According to r2SCAN+rVV10, BeBrCl in Pmm2, #25 (remark: without LO-TO splitting) has a maximum zone-center phonon frequency (no LO-TO splitting) of 615 1/cm.
According to r2SCAN+rVV10, Sr4Bi2O in I4mm (remark: without LO-TO splitting) has a maximum zone-center phonon frequency (no LO-TO splitting) of 287 1/cm.
At the r2SCAN+rVV10 level, cubic perovskite caesium calcium chloride (remark: without LO-TO splitting) shows a maximum zone-center phonon frequency (no LO-TO splitting) of 283 1/cm.
At the HSE level, RbInW₂O₈ in P3̄m1, #164 (remark: without LO-TO splitting) shows a maximum zone-center phonon frequency (no LO-TO splitting) of 1037 1/cm.
At the r²SCAN level, orthorhombic lanthanum indium oxide in Pnma, #62 (remark: without LO-TO splitting) shows a maximum zone-center phonon frequency (no LO-TO splitting) of 611 1/cm.
At the r2SCAN+rVV10 level, BaAc₂Te₄ in I4̄2d, #122 (remark: without LO-TO splitting) shows a maximum zone-center phonon frequency (no LO-TO splitting) of 125 1/cm.
According to r2SCAN+rVV10, Rb₂AuAs in Cmcm, #63 (remark: without LO-TO splitting) has a maximum zone-center phonon frequency (no LO-TO splitting) of 209 1/cm.
At the r2SCAN+rVV10 level, BiAsTeS2 in R3m (remark: without LO-TO splitting) shows a maximum zone-center phonon frequency (no LO-TO splitting) of 266 1/cm.